Simulation summary

We ran PET-OMat-S (machine-learned potential) on Sb substituting for Mg in CaMgF4 in Cmmm (1 in 4) and found that its substitution energy is 5.72 eV.
We ran RPBE on an antimony atom occupying a sulfur lattice site in wurtzite cadmium sulphide in P63mc, #186 (site fraction 1/18) and found that its substitution energy is 2.83 eV.
We ran r²SCAN on a magnesium atom occupying a silver lattice site in B2 ScAg in Pm-3m, #221 (site fraction 1/16) and found that its substitution energy is 0.47 eV.
When a bromine atom occupying a tellurium lattice site (site 2 of 5) in SnGeSb2Te5 in Cm, #8 (site fraction 1/20) is calculated with PBE, the substitution energy is -0.84 eV.